Simulation summary

compound & symmetry & theory & net magnetization [Bohr magnetons per atom] \\
\hline
Hg1 O1 & P4122, no. 91 & r2SCAN+rVV10 & 0.00 \\
Si1 Te6 Y3 & Cccm, no. 66 & r2SCAN meta-GGA & 0.00 \\